Crystal	Symmetry	System	Theory	Remark	Result
Mg4SSe3	Amm2	+1.2% biaxial strain in the (001) plane	HSE06	-	electron effective mass 0.22 m_e
cubic Ba2PtNiO6	Fm-3m, no. 225	-	PBEsol	-	density 8.143 g/cm³; mean distance to the nearest neighbour 2.152 Å; lattice constant a 7.986 Å; mean distance from the Ba site to its 9 nearest neighbours 2.824 Å
NaLiAgF6	P-31c	-	r²SCAN	-	lattice constant a 5.176 Å; lattice constant c 9.745 Å; density 3.699 g/cm³; mean distance to the nearest neighbour 2.019 Å
Hf3Ti3GeSi2	P-62m	-	HSE06	-	volume 17.3 Å³/atom
tetragonal CeSF (cerium fluorosulfide)	P4/nmm, no. 129	biaxially strained by +1.5% in the (001) plane, cell otherwise fixed	PET-OMat-S (machine-learned potential)	-	energy relative to the unstrained cell 4.600 meV/atom; mean in-plane stress, positive in tension 2.537 GPa
Sn2WMoSe8	P3m1	+2.25% shear strain between [0001] and [1-100]	rev-vdW-DF2	-	mean distance to the nearest neighbour 2.650 Å; shortest distance from Se to its first shell of neighbours 2.591 Å; longest distance from Se to its first shell of neighbours 2.770 Å
hexagonal CsScTe2	P6_3/mmc, no. 194	-	r²SCAN	without LO-TO splitting	highest zone-center phonon 244 cm-1
monoclinic Ru2Co3Ni	Pm, no. 6	-	r²SCAN	-	formation energy 0.13 eV/atom
tetragonal Ta3TiW2Pt2	I4mm, no. 107	-	PBEsol	-	volume 16.2 Å³/atom
tetragonal RuCoCuAl	P4mm, no. 99	strained +4.5% in shear between [001] and [110]	MVS	-	magnetic moment 0.55 μB/atom
Ru5Au	P4/mmm	-	PET-OMat-S (machine-learned potential)	-	formation energy 0.20 eV/atom
cubic BeHg3S4	P-43m, no. 215	-	HSE06	-	theoretical smallest direct gap 1.529 eV; hole mass (harmonic mean over directions) 0.861 m_e; median energy of the optical transitions 6.022 eV
Nb2O5	P-1	-	rev-vdW-DF2	-	hole mass (harmonic mean over directions) 2.740 m_e
Ca2HfSe4	P21/m	-	HSE06	-	volume 28.6 Å³/atom
monoclinic Ni3In2Te2	C2/m, no. 12	-	r²SCAN	-	density 8.081 g/cm³; mean distance to the nearest neighbour 2.545 Å; lattice constant a 12.29 Å; lattice constant b 3.952 Å; lattice constant c 6.410 Å; β of the conventional cell 119.2 °
monoclinic Ti3Rh6Fe2Ni	C2/m, no. 12	-	PET-OMat-S (machine-learned potential)	without LO-TO splitting	highest zone-center phonon 252 cm-1
Ni3PdSn3	Cm	-	r²SCAN	-	formation energy -0.15 eV/atom
hexagonal Ta2IrAl3	P6_3/mmc, no. 194	-	PET-MAD-S 1.6 (machine-learned potential)	-	bulk modulus 166 GPa
trigonal Ru2IrO6	P-3m1, no. 164	under biaxial strain of +1.6% in the (0001) plane	HSE06	-	theoretical band gap 0.00 eV
cubic MnZnGa4O8	F-43m, no. 216	under biaxial strain of +2% in the (111) plane	r²SCAN	-	magnetic moment 0.36 μB/atom
MnGa4	Im-3m	+1.5% shear strain between [110] and [001]	PBEsol+DMFT	not the ground state	largest lasting moment of a d shell in the paramagnet 0.682 μB; largest instantaneous moment of a d shell 2.004 μB; mass enhancement of the quasiparticles 1.706
Mn2Rh3Ge	P-3m1	at 9 GPa	PBEsol	-	volume 13.0 Å³/atom
tetragonal Zr5Ni4Al	P4/m, no. 83	+1.6% uniaxial strain parallel to [110]	LDA (VWN)	-	density of states within about 0.2 eV of the Fermi level 0.716 states/eV per atom
UPtPb	P-62m	-	PET-OMat-S (machine-learned potential)	-	lowest optical phonon at the zone centre (negative if imaginary) 29.37 cm⁻¹